{"compound": "H-terminated Ge(001)-(2×1)", "system": "reaction GeCl4(g) + H* → GeCl3* + HCl(g) (exchange with a surface group; the two bonds swap partners) at a surface Sn atom next to Ge, 2.56 nm² cell", "method": "RPBE//r²SCAN+rVV10", "remark": "not checked against measurements", "energy of reaction between isolated reactants and isolated products [eV]": -0.17}
{"compound": "Se_N-doped cubic BN (F-43m) at 1.56% N-site occupancy (1.3×10^21 cm^-3)", "system": "periodic array of neutral dopants, at the undoped r2SCAN lattice, no spin-orbit coupling", "method": "DFT (r2SCAN)", "remark": "not checked against measurements", "number of conduction-band electrons per donor": 1}